DFT results

We ran r2SCAN with spin–orbit coupling on Sc4CoNi2Zn (R-3m) and found that its m_orb(Co) for M ∥ c is 0.042 Bohr magnetons, its m_orb(Ni) for M ∥ c is 0.030 Bohr magnetons, its μ_orb of Co (spins ∥ a) is 0.043 Bohr magnetons and its μ_orb of Ni (spins ∥ a) is 0.030 Bohr magnetons.